Calculations on Ag2NiSn in Pm, monoclinic with SevenNet-0 (machine-learned potential) yield a lowest optical phonon at the zone centre (negative if imaginary) of 42.35 cm⁻¹.
Calculations on ordered CeCl1.5Br1.5 in Pm, monoclinic with PET-OMat-S (machine-learned potential) yield a lowest optical phonon at the zone centre (negative if imaginary) of 65.59 cm⁻¹.